orthorhombic BaFe2NdO5 (Pmma) was studied in r²SCAN, where its slowest magnon speed equals 13 km/s.

Within r²SCAN, hexagonal Hf2IrTi3 (P63/mmc) is found to have a field gradient Vzz (Ir) of 27.3 ×10²¹ V/m², a field gradient's asymmetry (Ir) of 0.00, a quadrupole coupling size (Ir) of 538 MHz and a highest NQR line (Ir) of 269 MHz.

Within r²SCAN, the 197Au Mössbauer spectrum of rhombohedral AuCuMg4Rh2 (R-3m) is found to have a quadrupole splitting (Au) of -0.04 mm/s.

Within r²SCAN, rhombohedral CIrV2 (R-3m) is found to have a quadrupole coupling size (Ir) of 260 MHz and a highest NQR line (Ir) of 130 MHz.

rhombohedral Ni3O7Zn (R-3) was studied in r²SCAN+U, where its electron polaron mass equals 2.1 m_e.

triclinic CrGeOS (P1) was studied in r²SCAN, where its field gradient Vzz (Cr) equals -1.93 ×10²¹ V/m², its field gradient's asymmetry (Cr) equals 0.51, its quadrupole coupling size (Cr) equals 7.01 MHz, its highest NQR line (Cr) equals 3.66 MHz, its field gradient Vzz (Ge) equals -16.2 ×10²¹ V/m² and its field gradient's asymmetry (Ge) equals 0.58.

orthorhombic Au2Ba8Pd3 (Cmmm) was studied in r²SCAN, where its field gradient Vzz (Au) equals 2.77 ×10²¹ V/m², its field gradient's asymmetry (Au) equals 0.10, its quadrupole coupling size (Au) equals 36.6 MHz and its highest NQR line (Au) equals 18.3 MHz.

monoclinic Ga2Sr5 (C2/c) was studied in r²SCAN, where its field gradient Vzz (Ga) equals -4.58 ×10²¹ V/m², its field gradient's asymmetry (Ga) equals 0.54, its quadrupole coupling size (Ga) equals 18.9 MHz and its highest NQR line (Ga) equals 9.91 MHz.